Calculated properties

optB88-vdW predicts that a sheet of ZrAsBr [P3m1] (1 layer) (remark: doubtful) has a harmonic mean of the directional hole effective masses of 0.776 m_e.

PBE predicts that BaSrZrTiO6 [Pmmm] has a harmonic mean of the directional hole effective masses of 1.279 m_e.

PBE+D3(BJ) predicts that Mo4S5Te2Se [Pm] has a harmonic mean of the directional hole effective masses of 0.916 m_e and a ΔE_mix vs. Pm Mo4S5Se3 and Pm Mo4S5Te3 of -7.503 meV atom⁻¹.

PBE gives Sn3SrBa2O9 [P-3m1] (remark: doubtful) a harmonic mean of the directional hole effective masses of 1.009 m_e.

optB86b-vdW predicts that HfGeSi4N8 [Pm] (remark: doubtful) has a harmonic mean of the directional hole effective masses of 3.027 m_e.

PBE+D3 gives ordered GaTe0.5Se0.5 [P3m1] a harmonic mean of the directional hole effective masses of 0.174 m_e.

LDA predicts that ordered Ge1.5SnSi0.5N4 [C2] (remark: doubtful) has a harmonic mean of the directional hole effective masses of 1.465 m_e.

PBE+D3(BJ)+U gives a sheet of ZnSn3O4 [I4mm] (3 layers) a harmonic mean of the directional hole effective masses of 1.012 m_e.